Simulation summary

Task: estimate the HSE06 result for Mg on Si's site next to P on C's site in 4H-SiC (P63mc) (4H polytype, charge 0, spin 1/2, on the quasi-cubic site of C and the quasi-cubic site of Si, about Cs symmetry, nucleus: Mg with 4 C at 2.03 to 2.53 Å and 1 P at 2.34 Å, part of the defect, 2.13 Å from the atom with the most spin) (remark: the isotropic part lacks core polarization).
Answer: smallest-magnitude principal value of the ²⁵Mg hyperfine tensor -4.20 MHz, ²⁵Mg HFC principal component Aii (middle in magnitude) 5.23 MHz and largest-magnitude principal value of the ²⁵Mg hyperfine tensor 5.39 MHz

Q: What does HSE06 give for the Li_Mg–Li_Mg center in B1 MgO (charge -1, spin 1/2, about C2v symmetry, nucleus: Mg with 6 O at 2.06 to 2.14 Å, 4.78 Å from the atom with the most spin, mean of 2 alike) (remark: HSE06, which gave the structure, may spread the hole too far; the isotropic part lacks core polarization)?
A: The smallest-magnitude principal value of the ²⁵Mg hyperfine tensor is 0.20 MHz, the ²⁵Mg HFC principal component Aii (middle in magnitude) is 0.50 MHz and the largest-magnitude principal value of the ²⁵Mg hyperfine tensor is 0.51 MHz.

Task: estimate the HSE06 result for the V_O–Mg_Ti center in rutile O2Ti (P42/mnm, No. 136) (charge +1, spin 1/2, about C1 symmetry, nucleus: Mg with 5 O at 1.95 to 2.02 Å, part of the defect, 2.0 Å from the atom with the most spin) (remark: this charge is never the stable one; the isotropic part lacks core polarization).
Answer: smallest-magnitude principal value of the ²⁵Mg hyperfine tensor 2.87 MHz, ²⁵Mg HFC principal component Aii (middle in magnitude) 3.69 MHz and largest-magnitude principal value of the ²⁵Mg hyperfine tensor 3.78 MHz